First-principles data

formula  symmetry  system  functional  remark  lowest resonant phonon-scattering frequency (sharp or broad, from the scattering phase shifts) [THz]
zinc blende BN  -  Sb_B defect, electrically neutral  PBEsol (partly with r²SCAN force constants) + T-matrix  not checked against measurements; from a small supercell, whose images affect the defect strongly  5.4
diamond-cubic Ge  -  Y_Ge defect, q = +1, Y displaced from the lattice site after relaxation  HSE06 (partly with r²SCAN force constants) + T-matrix  not checked against measurements; from a small supercell, whose images affect the defect strongly; rough, as an atom is too loosely held to be harmonic  0.88
4H-SiC  -  O_C defect, 4H host, defect with net charge +2 on the hexagonal carbon lattice site  PBEsol (partly with r²SCAN force constants) + T-matrix  not checked against measurements; the defect's scattering is probably a little low; a charged defect's resonance can depend on the cell's size  6.1
cubic diamond (C)  -  Ga_C defect, q = -1  PBEsol (partly with r²SCAN force constants) + T-matrix  not checked against measurements  8.3
zinc-blende InP  F-43m  Sc on In's site, neutral  HSE06 (partly with r²SCAN force constants) + T-matrix  not checked against measurements  3.0
rock salt MgO  -  oxygen vacancies, q = +2  PBEsol (partly with r²SCAN force constants) + T-matrix  not checked against measurements; the defect's scattering is probably a little low; a charged defect's resonance can depend on the cell's size; a lower structure may have been missed; this charge state may not be the stable one  9.6
GaInZnO4  R3m  Ti_In defect, ordered model, q = +1  PBEsol (partly with r²SCAN force constants) + T-matrix  not checked against measurements; the defect's scattering is probably a little low; a charged defect's resonance can depend on the cell's size; the real, disordered material conducts heat much less well  2.4
monoclinic Ga2O3  -  S_O defect, threefold-coordinated O site with two octahedral Ga neighbors, charge state +2, S relaxed off-site  HSE06 (partly with r²SCAN force constants) + T-matrix  not checked against measurements; the defect's scattering is probably a little low; a charged defect's resonance can depend on the cell's size  2.8
cubic BAs  F-43m  Cl_As defect, charge q = 0, 2S = 2  r²SCAN + T-matrix  not checked against measurements; leaves out scattering by the defect's spin or reorientation  3.6
bixbyite In2O3  -  Mo_In defect, In(C2) site, q = +3  HSE06 (partly with r²SCAN force constants) + T-matrix  not checked against measurements; the defect's scattering is probably a little low; a charged defect's resonance can depend on the cell's size  2.7
wurtzite AlN  -  Ce_Al defect, electrically neutral, paramagnetic with 1 unpaired e⁻  HSE06 (partly with r²SCAN force constants) + T-matrix  not checked against measurements; leaves out scattering by the defect's spin or reorientation  2.9
monoclinic HfO2  P21/c  P on O's site, threefold O site, charge +5, P relaxed off the site, like an interstitial beside a vacancy  r²SCAN + T-matrix  not checked against measurements; the defect's scattering is probably a little low; a charged defect's resonance can depend on the cell's size; the host's anharmonic force constants fit less well than usual  3.0
zinc blende GaP  F-43m  Cl_P defect, q = +2  r²SCAN + T-matrix  not checked against measurements; the defect's scattering is probably a little low; a charged defect's resonance can depend on the cell's size  2.4
tetragonal GeO2  -  W_Ge defect, charge state +1, 1 unpaired electron  HSE06 (partly with r²SCAN force constants) + T-matrix  not checked against measurements; the defect's scattering is probably a little low; a charged defect's resonance can depend on the cell's size; leaves out scattering by the defect's spin or reorientation  3.8
zinc-blende GaAs  F-43m  Au on Ga's site, charge -2  PBEsol (partly with r²SCAN force constants) + T-matrix  not checked against measurements; the defect's scattering is probably a little low; a charged defect's resonance can depend on the cell's size; from a small supercell, whose images affect the defect strongly  1.2
α-GaN  -  Si_i defect, q = +4  r²SCAN + T-matrix  not checked against measurements; the defect's scattering is probably a little low; a charged defect's resonance can depend on the cell's size  2.4
zinc blende BP  -  Cu_i defect, q = +1  r²SCAN + T-matrix  not checked against measurements  3.8